DFT results

Formula	Space group	Case	Theory	Result	expt.
CuGaSi₂N₄	Pc	-	r2SCAN+rVV10	density ρ 5.07 g cm⁻³; energy relative to competing phases 80 meV/atom; E_coh per atom 5.38 eV/atom	-
wurtzite mercury(II) telluride	P6₃mc	-	Boltzmann transport in two models of scattering (r2SCAN's bands fitted to HSE06's, with spin-orbit coupling)	two-signed S(300 K) -65 μV/K	-
B19 MoRh	Pmma	spin-orbit: if heavy	isotropic Eliashberg theory in r2SCAN	superconducting critical temperature Tc (isotropic Migdal–Eliashberg, r2SCAN, with any spin–orbit coupling correction) 3.6 K	-
BAsO₃	R3	-	the Bethe-Salpeter equation (on r2SCAN's bands)	Bethe-Salpeter binding energy Eb of the first singlet exciton 1.458 eV; energy of the first bright exciton relative to the lowest singlet exciton 0.000 meV; energy difference ΔE between the first non-dark singlet state and the lowest singlet state 0.000 meV; total oscillator strength of the first bright excitonic transition 9.68 per nm³; f_osc (first bright exciton, optimal polarization) 14.5 per nm³; ΔEST 1148.8 meV	-
BaCaHgSb₂	Cmc2₁	temperature: 300	Boltzmann equation in PET-MAD, on a structure that the potential relaxed and DFT didn't	mean phonon thermal conductivity κph at 300 K from the Peierls-Boltzmann equation with a learned interatomic potential 0.75 W/(m K); maximum directional lattice thermal conductivity κ_lat at T = 300 K (BTE with MLIP force constants) 0.96 W/(m K); lattice thermal conductivity along the least conductive direction at 300 K (BTE, machine-learned potential) 0.54 W/(m K); max-to-min anisotropy ratio of the phonon thermal conductivity at 300 K from BTE calculations with a machine-learned force field 1.78; directionally averaged lattice thermal conductivity κL of the isotopically pure crystal at 300 K from the phonon BTE with an ML potential 0.76 W/(m K); mean relative phonon linewidth at 300 K (BTE, machine-learning potential) 3.20 %	-
PdAu₃Sb₄	P-3m1	-	r²SCAN	bulk modulus B 96 GPa	-
NaMo3Te3	P63/m	-	r²SCAN	variation of reflectance R with polarisation at 555 nm 15 points	-
molybdenum(III) fluoride	P6₃22	-	r2SCAN+U	density ρ 4.68 g cm⁻³; energy relative to competing phases 9 meV/atom	MoF3 (R-3c): density 4.64 g/cm³